DFT results

Task: estimate the HISS result for the (10-10) face of Cu₃Sn in P6₃/mmc (9.5 Å thick) (remark: doubtful: the k-mesh, or the interpolation on it, may be too coarse).
Answer: work function φ 4.38 eV

Task: estimate the r2SCAN+D3(BJ) result for CuAgIrBr₆ in R3.
Answer: near-Fermi-level density of states (DOS, window half-width ≈ 0.4 eV) 0.625 states/eV per atom, electron spin polarization in an energy window around EF -40.41 %, max. atomic spin moment ms 0.387 μB and E_mix (ref. Ag₂IrBr₆ and Cu₂IrBr₆, both R-3) -0.100 meV/atom

Q: What does r2SCAN meta-GGA give for a neutral Laᵢ center in LaZn₂Al₂ in I4/mmm (vs. pure elements, 25 atoms/cell) (remark: doubtful: it includes the strain energy of another functional's geometry)?
A: The defect formation energy is 6.51 eV.

Q: What does GGA-PBEsol give for Cd₄HgSTe₄ in R3m?
A: The lowest zone-center optical phonon frequency (negative if imaginary) is 18.57 cm-1.

Task: estimate the HSE06 hybrid DFT result for a F_{Cl} center in potassium hexachloromanganate(IV) in Fm-3m (1/24 substitution).
Answer: computed HOMO-LUMO gap 1.837 eV, total spin magnetic moment of the cell 12 μB and max. atomic spin moment ms 3.278 μB

Task: estimate the SevenNet-l3i5 (machine-learned potential) result for a neutral V_{In} center (site 4 of 6) in In₃NP₂ in P3m1 (vs. pure elements, 36 atoms/cell).
Answer: defect formation energy 2.65 eV

Task: estimate the HSE06+D3(BJ) result for TaNbCSe₂ in Cm.
Answer: near-Fermi-level density of states (DOS, window half-width ≈ 0.4 eV) 0.168 states/eV per atom and E_mix (ref. Nb₂CSe₂ and Ta₂CSe₂, both R-3m) -4.440 meV/atom

Task: estimate the GGA-PBEsol result for the (100) face of ScRh₂Si₂ in I4/mmm (3.9 Å thick).
Answer: work function φ 4.69 eV